Within DD-r2SCANH, CdAl2O4 in P21/m is found to have a theoretical minimum direct band gap of 5.450 eV.

LiHF2 in R-3m was studied in DFT-r2SCAN, where its theoretical minimum direct band gap equals 9.453 eV.

Within DFT-HSE06, CO2 in Cmce (at p = 1 GPa) is found to have a theoretical minimum direct band gap of 9.245 eV and a reciprocal of the direction-averaged inverse hole effective mass of 2.338 mₑ.

C4H5I3O3 in P-1 (at p = 6 GPa) was studied in HSE06+D3, where its theoretical minimum direct band gap equals 2.528 eV.

Within DFT-HSE06, Al6Si5 in R-3c (-1% uniaxial strain along [0001]) is found to have a theoretical minimum direct band gap of 1.364 eV, a reciprocal of the direction-averaged inverse hole effective mass of 0.353 mₑ, an elastic strain energy of 1.004 meV atom⁻¹ and a σ (uniaxial, tension positive) of -1.658 GPa.

brookite (O2Ti) was studied in B3LYP, where its theoretical minimum direct band gap equals 4.134 eV. Experimentally, it has a band gap of 3.2 eV (brookite, approximate).

Within DFT-HSE06, CsNaO4PTl in I-4 is found to have a theoretical minimum direct band gap of 4.864 eV.

Al8As4GaInSb6 in Pm was studied in B1WC, where its theoretical minimum direct band gap equals 0.756 eV and its median energy of optical excitations equals 4.525 eV.